First-principles data

[r2SCAN] CaSO4 (space group P42/mcm): formation energy from the elements = -2.19 eV per atom; vs measured: CaSO4 (insoluble form, Cmcm): formation enthalpy -1434.1 kJ/mol (298 K)